DFT results

We ran DFT-r2SCAN on an Ag_Sn center in L12 Ni3Sn (substituted fraction x = 1/8) and found that its lattice constant a is 3.683 Å, its mean dopant–neighbour distance over the 12 closest atoms is 2.607 Å and its relative change in mean atomic volume is -0.397 %.

We ran DFT-r2SCAN on a Sb_Sn center in triclinic PbSnS2 [P-1] (substituted fraction x = 1/8) (remark: doubtful: the cells may differ in a second way, such as a distortion that only some of them made, so their differences needn't come from the stated change) and found that its lattice constant a is 4.227 Å, its lattice constant b is 7.375 Å, its cell parameter along the c axis is 7.179 Å, its mean dopant–neighbour distance over the 6 closest atoms is 2.877 Å and its relative change in mean atomic volume is 2.989 %.

We ran DFT-r2SCAN on cubic LiPtSn [F-43m] and found that its lattice constant a is 6.160 Å, its ρ_calc is 9.116 g/cc, its mean nearest-neighbour distance is 2.667 Å and its mean nearest-neighbour (NN) distance of lithium for a coordination number of 4 is 2.667 Å.

We ran DFT-PBEsol on a B_C center in cubic Mn23C6 [Fm-3m] (substituted fraction x = 1/6) (remark: doubtful) and found that its lattice constant a is 10.25 Å, its mean dopant–neighbour distance over the 8 closest atoms is 2.077 Å and its relative change in mean atomic volume is 0.229 %.